Computed values

With rev-vdW-DF2, we obtain for the reaction Mo((CH3)3CN)2(N(CH3)2)2(g) + 2 SiH3CH3(g) → MoSi2(s) + 2 CH3C(CH2)CH3(g) + 2/3 CH2CCH2(g) + 2 CH3NCH2(g) + 20/3 H2(g) + N2(g) (remark: this method missed its lab check, putting depositions too far uphill) a ΔE_elec of reaction of 4.80 eV, a reaction free energy at 200 °C with each gas at 1 bar of -2.25 eV, a reaction free energy at 300 °C with each gas at 1 bar of -3.47 eV and a reaction free energy at 400 °C with each gas at 1 bar of -4.71 eV.